DFT results

## orthorhombic Cd3S2Te [Fdd2], bismuth replacing tellurium (Bi_Te), 1 out of 4
HSE06 results
remark: doubtful: a hybrid seldom loses a moment, so this one has probably kept a false state from its start
calculated largest energy gap near the Fermi level: 0.496 eV
calculated E_gap (HOMO-LUMO): 0.000 eV
M_tot per cell: 0.000 μB
maximum atom-resolved spin moment: 0.000 μB

## cubic HfS2 (hafnium disulfide) [Fd-3m], (001) slab, slab thickness = 10.2 Å
LDA results
remark: doubtful: it includes the strain energy of another functional's geometry
E_surf: 0.7 J/m^2

## triclinic BiTeSe4 [P-1], freestanding sheet, 2-layer-thick film
r2SCAN+D3(BJ) results
remark: doubtful: the cells may differ in a second way, such as a distortion that only some of them made, so their differences needn't come from the stated change
cleavage energy Ecl: 0.4 J/m^2

## In3GaPAs3 [P3m1], (11-20) surface, 6.3 Å film
r2SCAN results
VBM depth below vacuum: 5.5 eV

## trigonal SnP2O6F2 [P-3], freestanding sheet, layer count 1
LDA results
electron affinity (EA): 4.1 eV

## alpha-nickel molybdate [C2/m], iron replacing nickel (Fe_Ni) (site 2 of 2), 1 out of 4
HSE03 results
calculated largest energy gap near the Fermi level: 1.421 eV
calculated E_gap (HOMO-LUMO): 1.413 eV
M_tot per cell: 10 μB
maximum atom-resolved spin moment: 3.539 μB
experiment: undoped NiMoO4 (C2/m): optical gap = 2.81 eV (powder, UV-Vis diffuse reflectance)

## orthorhombic MnPt3O6 [Cmmm], neutral platinum monovacancy (V_Pt) (6-fold site), 30-atom supercell
HSE06 results
remark: not the ground state
calculated E_gap (HOMO-LUMO): 0.000 eV
M_tot per cell: 11 μB

## In3GaSeS3 [Pm], neutral In vacancy (next to 1 In, 2 S and 1 Se), 32-atom cell, from the pure elements
r2SCAN results
formation enthalpy: 3.8 eV

## monoclinic ordered GaP0.75As0.25 [Pm], neutral phosphorus monovacancy (V_P) (site 2 of 6), vs. pure elements, 32 atoms/cell
PBEsol results
formation enthalpy: 3.0 eV

## tetragonal TiV5Cr2 [I4/mmm]
PET-OMat-S (machine-learned potential) results
average volume per atom: 13 A^3/atom

## tetragonal NaSe2 (sodium tetraselenide) [I-42d], tellurium replacing selenium (Te_Se) (4-fold site), 1 out of 32
vdW-DF-cx results
remark: doubtful: it includes the strain energy of another functional's geometry
energy of substitution: 0.3 eV

## tetragonal La2Pd4InSi3 [P-4m2], neutral hydrogen in an interstitial position (H_i), vs. pure elements, 30 atoms/cell
r2SCAN+SOC results
remark: doubtful: it includes the strain energy of another functional's geometry
formation enthalpy: 0.2 eV

## rhombohedral Ba2N (dibarium nitride) [R-3m]
PBEsol results
D(E) averaged from about 0.2 eV below to about 0.2 eV above EF: 0.666 states/eV per atom
average band velocity magnitude at EF: 2.808 10⁵ m/s

## BeZnS2, (010) film, about 7 Å thick ({110} on the underlying cubic axes), with Te for the outermost S
vdW-DF3-opt2 results
calculated Eg: 2.0 eV

## (010)-oriented monoclinic Mg2GeSiO6 surface [P2_1/c], slab thickness = 5.0 Å
PBEsol results
VBM depth below vacuum: 6.1 eV

## Ta4Cr3WN4 [I4mm]
r2SCAN results
shear sound speed (polycrystalline): 3.757 km/s
θD^el: 552.2 K

## CaZn2GaSi [I-4m2]
r2SCAN results
a-axis length: 4.059 Å
unit-cell parameter c: 11.06 Å
theoretical density: 4.893 g cm⁻³
mean NN distance: 2.618 Å
shortest interatomic distance: 2.434 Å

## (010)-oriented orthorhombic InGa2Sb3 surface [Cmc2_1], slab thickness = 11.4 Å
TASK results
VBM depth below vacuum: 4.6 eV

## orthorhombic Cu3Si (tricopper silicide) [Pmmn], nickel replacing copper (Ni_Cu) (site 1 of 2), 1 out of 24
r2SCAN results
D(E) averaged from about 0.4 eV below to about 0.4 eV above EF: 0.267 states/eV per atom

## tetragonal SrNiSn3 [I4mm], calcium replacing strontium (Ca_Sr), 1 out of 5
r2SCAN results
a-axis length: 4.729 Å
unit-cell parameter c: 10.91 Å
mean dopant-site bond length (CN = 17): 3.595 Å
per-atom volume change ΔV/V0: -0.653 %

## NiRe2O8 [P-3m1]
rVV10 results
maximum atom-resolved spin moment: 1.622 μB

## Mn3Sb, (111) film, about 9 Å thick
LDA results
calculated Eg: 0.0 eV

## rhombohedral La3Mn2Sb3O14 [R-3m]
HSE06 results
calculated largest energy gap near the Fermi level: 2.535 eV
calculated E_gap (HOMO-LUMO): 2.535 eV
maximum atom-resolved spin moment: 4.462 μB

## trigonal La6RhSb2 [P31m], bismuth replacing antimony (Bi_Sb), 1 out of 6
PBEsol results
energy of substitution: 0.5 eV

## Co2FeIn [Immm]
r2SCAN results
net magnetic moment μ: 1.4 μB/atom

## cubic Cu3AsS4 [P-43m], molybdenum replacing arsenic (Mo_As), 1 out of 4
optPBE-vdW results
D(E) averaged from about 0.4 eV below to about 0.4 eV above EF: 0.410 states/eV per atom

## (001)-oriented orthorhombic NbNi3 surface [Pmmn], slab thickness = 13.5 Å
HSE06 results
workfunction: 4.3 eV

## (110)-oriented cubic HfPdAgAl surface [F-43m], slab thickness = 9.1 Å
MS-PBEl results
D(E) averaged from about 0.2 eV below to about 0.2 eV above EF: 0.563 states/eV per atom

## monoclinic Hf4ZrSSe9 [Cm]
r2SCAN+D3(BJ) results
average volume per atom: 25 A^3/atom

## orthorhombic CaAu2Zn5 [Immm]
PBEsol results
average volume per atom: 18 A^3/atom

## tetragonal ordered Cd0.5Zn0.5S [I-4m2], aluminum replacing zinc (Al_Zn), 1 out of 8
r2SCAN results
a-axis length: 8.009 Å
unit-cell parameter c: 11.31 Å
mean dopant-site bond length (CN = 4): 2.320 Å
per-atom volume change ΔV/V0: 1.269 %

## monoclinic ordered CdS0.75Te0.25 [Cm]
BLYP results
remark: doubtful: it includes the strain energy of another functional's geometry
formation enthalpy: -0.6 eV atom⁻¹